Simulation summary

Q: What does r²SCAN give for the Hf5Ge3/Si(111) interface?
A: The interfacial energy is 0.68 J m⁻².